Computed values

[HSE06] Zr4TaN4 in I4/m, (001) surface, 6.9 Å film (remark: doubtful: it includes the strain energy of another functional's geometry): surface formation energy = 1.7 J m⁻²
[r2SCAN] Nb3Ge2 (100) in P4/mbm, tetragonal, 6.8 Å thick: surface formation energy = 2.3 J m⁻²
[r2SCAN] Pt3Cu4 (001) in C2/m, monoclinic, 12.2 Å thick: surface formation energy = 2.0 J m⁻²
[SG4] TaNiB in Cmcm, (001) surface, 9.1 Å film: surface formation energy = 3.6 J m⁻²
[TM] SrMgAu2Ge2 (11-20) in P-3m1, trigonal, 6.6 Å thick (remark: doubtful: it includes the strain energy of another functional's geometry): surface formation energy = 1.0 J m⁻²
[PBEsol] ordered In0.5Ga1.5NSb (11-20) in R3m, rhombohedral, 5.7 Å thick: surface formation energy = 0.3 J m⁻²
[r2SCAN] MgYPd (10-10) in P-62m, hexagonal, 19.2 Å thick: surface formation energy = 1.2 J m⁻²
[optB86b-vdW] AgBGeO4 (100) in I-4, tetragonal, 12.1 Å thick (remark: doubtful: it includes the strain energy of another functional's geometry): surface formation energy = 1.4 J m⁻²
[LDA] Y5Ru4Ga (101) in P4/mmm, tetragonal, 13.3 Å thick (remark: doubtful: it includes the strain energy of another functional's geometry): surface formation energy = 1.9 J m⁻²
[SG4] alpha-HfSb2 (010), 18.7 Å thick (remark: doubtful: it includes the strain energy of another functional's geometry): surface formation energy = 1.1 J m⁻²
[PET-OMAD-S (machine-learned potential)] Sr2CaAg3 (11-20) in P-3m1, trigonal, 8.0 Å thick: surface formation energy = 0.5 J m⁻²
[HSE06] SrPtPoO6 in P312, (11-20) surface, 10.8 Å film: surface formation energy = 1.4 J m⁻²
[PET-OMat-S (machine-learned potential)] In5NP3As in R3m, (11-20) surface, 6.1 Å film: surface formation energy = 0.5 J m⁻²
[LDA] Zr2TiN (100) in Immm, orthorhombic, 4.9 Å thick (remark: doubtful: it includes the strain energy of another functional's geometry): surface formation energy = 2.4 J m⁻²
[HSE06] VRu3 in Pm-3m, (111) surface, 8.7 Å film (remark: doubtful: it includes the strain energy of another functional's geometry): surface formation energy = 2.3 J m⁻²
[SOGGA] UBi2O6 in P-3m1, (11-20) surface, 7.7 Å film (remark: doubtful: it includes the strain energy of another functional's geometry): surface formation energy = 0.6 J m⁻²
[PBEsol] Mg3RhAl3Si2 (10-10) in P-62m, hexagonal, 17.4 Å thick: surface formation energy = 1.1 J m⁻²
[PBEsol] LaLu2AlO6 in Pmn21, (110) surface, 9.3 Å film: surface formation energy = 0.7 J m⁻²
[r2SCAN] TiPt5 (100) in Cmmm, orthorhombic, 3.9 Å thick: surface formation energy = 2.2 J m⁻²
[HSE06] HgSe (100) in Pmn21, orthorhombic, 15.8 Å thick: surface formation energy = -0.2 J m⁻²
[MACE-MPA-0 (machine-learned potential)] Zr2TiIr2In3 (010) in Amm2, orthorhombic, 6.4 Å thick: surface formation energy = 1.7 J m⁻²
[PET-OMat-S (machine-learned potential)] RuCoNi2 (11-20) in P-6m2, hexagonal, 7.6 Å thick: surface formation energy = 2.4 J m⁻²
[r2SCAN] ZrNiSi (100) in Imm2, orthorhombic, 7.8 Å thick: surface formation energy = 2.4 J m⁻²
[HSE06] CsBF4 (010) in Pnma, orthorhombic, 8.7 Å thick: surface formation energy = 0.1 J m⁻²